| Compound | Space group | Case | Theory | Remark | Result |
|---|---|---|---|---|---|
| rutile germanium(IV) oxide | - | Y at the Ge position, net magnetization 1 μB (q = 0), 0 μB (q = -1) | DD-r2SCAN | from an extrapolated curve; such values missed their lab check | energy released on relaxing charge state 0 from the equilibrium geometry of charge state -1 to its own 1.34 eV; S_HR in charge state 0, from the geometry of charge state -1 39 |
| α-germanium | - | S–Sn defect pair (S_Ge–Sn_Ge), net magnetization 0 μB (q = +2), 1 μB (q = +1) | HISS | such values missed their lab check | energy released on relaxing charge state +2 from the equilibrium geometry of charge state +1 to its own 0.04 eV; S_HR in charge state +2, from the geometry of charge state +1 2.7; ħΩ (charge +2, +2/+1 configuration coordinate) 15 meV; energy released on relaxing charge state +1 from the equilibrium geometry of charge state +2 to its own 0.04 eV; S_HR in charge state +1, from the geometry of charge state +2 2.5; ħΩ (charge +1, +2/+1 configuration coordinate) 15 meV |
| monoclinic hafnium(IV) oxide | - | Mg–vacancy defect pair (Mg_Hf–V_O), 3-coordinate O site, mean O–Hf bond length 2.08 Å, spin-only moments 1 μB (charge -1) and 0 μB (charge -2), charge -2 in a higher-lying local minimum | r2SCAN | such values missed their lab check | energy released on relaxing charge state -1 from the equilibrium geometry of charge state -2 to its own 0.96 eV; S_HR in charge state -1, from the geometry of charge state -2 28; ħΩ (charge -1, -1/-2 configuration coordinate) 27 meV; energy released on relaxing charge state -2 from the equilibrium geometry of charge state -1 to its own 0.82 eV; S_HR in charge state -2, from the geometry of charge state -1 24; ħΩ (charge -2, -1/-2 configuration coordinate) 25 meV |
| monoclinic gallium sesquioxide | - | Zr–vacancy defect pair (Zr_Ga–V_O), CN(Ga site) = 6 O at 2.00 Å on average, CN(O site) = 3 Ga at 1.87 Å on average, total moment 1 μ_B in the +2 charge state and 0 μ_B in the +1 charge state, using the metastable structure of the +2 charge state | r2SCAN | one charge is never the lowest (negative U); the pair isn't bound at some charges; from an extrapolated curve; such values missed their lab check | energy released on relaxing charge state +2 from the equilibrium geometry of charge state +1 to its own 1.12 eV; S_HR in charge state +2, from the geometry of charge state +1 41 |
| zinc-blende GaAs | F-43m | Sb on Ga's site, net spin 1 μB at charge +1 and 0 μB at charge 0 | DD-r2SCAN | such values missed their lab check | energy released on relaxing charge state +1 from the equilibrium geometry of charge state 0 to its own 0.14 eV; S_HR in charge state +1, from the geometry of charge state 0 12; ħΩ (charge +1, +1/0 configuration coordinate) 11 meV; energy released on relaxing charge state 0 from the equilibrium geometry of charge state +1 to its own 0.13 eV; S_HR in charge state 0, from the geometry of charge state +1 10; ħΩ (charge 0, +1/0 configuration coordinate) 11 meV |
| β-Si3N4 | P63/m | B on Si's site next to C on N's site, on the N site with 3 Si neighbours at a mean 1.73 Å, net spin 0 μB at charge +2 and 1 μB at charge +1 | DD-r2SCAN | such values missed their lab check | energy released on relaxing charge state +2 from the equilibrium geometry of charge state +1 to its own 1.05 eV; S_HR in charge state +2, from the geometry of charge state +1 27; ħΩ (charge +2, +2/+1 configuration coordinate) 33 meV; energy released on relaxing charge state +1 from the equilibrium geometry of charge state +2 to its own 2.20 eV; S_HR in charge state +1, from the geometry of charge state +2 37; ħΩ (charge +1, +2/+1 configuration coordinate) 57 meV |
| 4H-carborundum | - | Si–H defect pair (Si_C–H_i), at the h site of C, total magnetic moment 0 μ_B for q = +1 and 1 μ_B for q = 0, metastable configuration for q = +1 | r2SCAN | one charge is never the lowest (negative U); from an extrapolated curve; such values missed their lab check | energy released on relaxing charge state 0 from the equilibrium geometry of charge state +1 to its own 1.50 eV |
| diamond (carbon) | - | Nb at a substitutional site, net magnetization 0 μB (q = +1), 1 μB (q = 0) | DD-r2SCAN | such values missed their lab check | energy released on relaxing charge state +1 from the equilibrium geometry of charge state 0 to its own 0.54 eV; S_HR in charge state +1, from the geometry of charge state 0 15; ħΩ (charge +1, +1/0 configuration coordinate) 37 meV; energy released on relaxing charge state 0 from the equilibrium geometry of charge state +1 to its own 0.81 eV; S_HR in charge state 0, from the geometry of charge state +1 31; ħΩ (charge 0, +1/0 configuration coordinate) 26 meV |